When Ge1 Hf2 Zr1 in No. 63 is calculated with DFT (r2SCAN), the elastic constant (C44) is 60.6 GPa, the elastic constant (C55) is 91.2 GPa and the elastic constant (C66) is 62.9 GPa.
When Ge1 La2 Ru1 in No. 11 is calculated with DFT (r2SCAN), the electrons per atom (filled shells, La 5d) is 2.1, the band centre from the Fermi level (filled shells, La 5d) is -1.92 eV, the electrons per atom (filled shells, La 4f) is 0.2, the band centre from the Fermi level (filled shells, La 4f) is -1.48 eV, the electrons per atom (filled shells, Ru 4d) is 7.4 and the band centre from the Fermi level (filled shells, Ru 4d) is -1.97 eV.
When Ba2YCu3O6F in Pmmm is calculated with r2SCAN+U, the field gradient Vzz (F) is 11.9 ×10²¹ V/m² and the field gradient's asymmetry (F) is 0.49.
We ran r2SCAN+U shifted to the HSE06 gap on Cd1 Cl6 Mn1 Na2 in No. 146 and found that its onset of direct absorption at 1 per μm is 4.87 eV, its theoretical onset above band gap is 0.64 eV, its onset of direct absorption at 10 per μm is 5.19 eV, its direct absorption at 589 nm is 0.00 per μm and its efficiency of an ideal solar cell 0.5 μm thick by direct absorption is 0.0 %.
When Ge1 Ir2 Zr2 in No. 15 is calculated with DFT (r2SCAN), the unscreened plasma energy of free electrons is 2.53 eV, the least unscreened plasma energy over polarisations is 1.95 eV, the lowest plasmon is 18.81 eV, the sunlight absorbed by an opaque piece is 44 %, the daylight through a 10 nm film is 22 % and the width of hyperbolic range is 0.00 eV.
When Ga2 Ge1 Sc1 in No. 123 is calculated with DFT (r2SCAN), the bulk modulus is 84 GPa.
When Au4 Ca3 Mg4 in No. 71 is calculated with DFT (r2SCAN), the formation energy is -0.66 eV/atom.
When ErTmW2N6 in C2/c is calculated with r2SCAN shifted to the HSE06 gap, the refractive index at 589 nm (at 26° from a) is 2.65, the refractive index at 589 nm (along b) is 2.68 and the refractive index at 589 nm (at 47° from c) is 2.74.
We ran DFT (r2SCAN) on Ca5 Mg4 in No. 139 and found that its field gradient Vzz (Mg) is 0.21 ×10²¹ V/m², its field gradient's asymmetry (Mg) is 0.63, its quadrupole coupling size (Mg) is 1.02 MHz and its highest NQR line (Mg) is 0.288 MHz.
When difluorophenol (C6H4F2O) in No. 19 is calculated with r2SCAN+rVV10 shifted to the HSE06 gap, the onset of direct absorption at 1 per μm is 5.42 eV, the theoretical onset above band gap is 0.08 eV, the onset of direct absorption at 10 per μm is 5.44 eV, the direct absorption at 589 nm is 0.00 per μm and the efficiency of an ideal solar cell 0.5 μm thick by direct absorption is 0.0 %.
When Ge1 La1 Rh1 in No. 14 is calculated with DFT (r2SCAN), the colour CIELAB (L*) is 77, the colour CIELAB (a*) is 2, the colour CIELAB (b*) is 6 and the colour CIELAB (C*) is 6.
When CeMgGa in P-62m is calculated with DFT (r2SCAN), the field gradient Vzz (Mg) is -0.44 ×10²¹ V/m², the field gradient's asymmetry (Mg) is 0.39, the quadrupole coupling size (Mg) is 2.12 MHz and the highest NQR line (Mg) is 0.618 MHz.
We ran DFT (r2SCAN) on Au1 Ca2 Ge1 in No. 11 and found that its interband ε2 (0.5 eV) is 12, its interband ε2 (0.75 eV) is 14, its interband ε2 (1 eV) is 16, its interband ε2 (1.25 eV) is 18, its interband ε2 (1.5 eV) is 26 and its interband ε2 (2 eV) is 16.
We ran r2SCAN with spin–orbit coupling on Al1 F6 Fr2 Na1 in No. 166 and found that its r2SCAN gap with the coupling is 6.99 eV.
When C14H14Fe2O8Se in P-1 is calculated with r2SCAN+rVV10, the formation energy is -0.40 eV/atom.
We ran DFT (r2SCAN) on B2 Cr1 Rh5 Sc2 in No. 127 and found that its plasma frequency is 2.35 eV, its rms Fermi velocity is 3.04 ×10⁵ m/s, its resistivity times mean free path is 31.5 ×10⁻¹⁶ Ω m², its lowest plasma frequency is 1.85 eV, its highest plasma frequency is 3.13 eV and its resistivity times mean free path along best axis is 19.6 ×10⁻¹⁶ Ω m².